Calculated properties

Crystal; Symmetry; Case; Method; Computed Eg [eV]
Ag8MgSn2(100) slab; C2/m; 14.6 Å film; HSE06 hybrid DFT; 0.00